Simulation summary

1. alpha-W: HLE17 mean density of states in a window of roughly ±0.4 eV centred on E_F 0.590 states/eV per atom
2. Mg2Rh5GaB2 (#127), Cl_B, 1 of 8 replaced: PET-MAD-S 1.6 (machine-learned potential) energy of substitution 3.91 eV
3. ordered Na0.5Li0.5In0.5Ga0.5S2 (#82): PBEsol+D3(BJ)+SOC direction-averaged hole mass m_h (harmonic mean) 0.862 m0
4. zinc-blende Si0.5Sn0.5, Ga_Sn, 1 of 16 replaced: r2SCAN computed largest E_g near the Fermi energy 0.777 eV, computed energy of the lowest unoccupied state relative to the highest occupied state 0.000 eV